Calculated properties

| formula | case | method | remark | average Al-O bond length to the surface before the kick [Å] | mean Al-F bond length within the group before the kick [Å] | sum of Bader charges over the group's atoms prior to recoil [e] | Bader charge on the kicked Al atom before the kick [e] | pre-recoil average Bader net charge of the oxygen atoms bonded to it [e] |
|---|---|---|---|---|---|---|---|---|
| reconstructed OH-terminated amorphous Al2O3 after addition of HF at 1.8 per nm² | recoil ejection of AlF2 from the surface, kick along the outward normal to the group AlF2 as a whole, which has 2 Al-O bonds to the surface and whose Al lies 1.68 Å below the highest atom, 1.11 nm² cell at 0 K | r2SCAN meta-GGA | a learned potential made the glass | 1.79 | 1.67 | 0.77 | 2.49 | -1.67 |